ABC-type thermal ALD of W on W(110) (A = WO2Cl2, B = O2, C = NH3), doses: 10 Pa for 2 s then 100 Pa for 10 s then 100 Pa for 10 s, with 5 s purges by a mean-field microkinetic model on RPBE//rev-vdW-DF2 (worse than guessing on published processes) (remark: this model missed its lab check; saturation is unsure, as dense layers rebuild the surface; no growth of W, with solid WO3 favoured; that may be false, as this functional puts deposition too far uphill) => net per-cycle W growth at 100 °C 0.00 atoms/nm², net per-cycle W growth at 200 °C 0.00 atoms/nm², net per-cycle W growth at 300 °C 0.00 atoms/nm²
WSi2 film grown by thermal ALD from sequential WOF4 and SiH2I2 exposures, in that order, on Si-terminated tetragonal-phase WSi2(112), doses: 10 Pa for 2 s then 100 Pa for 10 s, with 5 s purges by a mean-field microkinetic model on rev-vdW-DF2 (worse than guessing on published processes) (remark: this model missed its lab check; some by-products' volatility is assumed; saturation is unsure, as dense layers rebuild the surface; no growth of WSi2, with solid SiO2 favoured; that may be false, as this functional puts deposition too far uphill; not yet steady) => net per-cycle W growth at 300 °C 0.028 atoms/nm²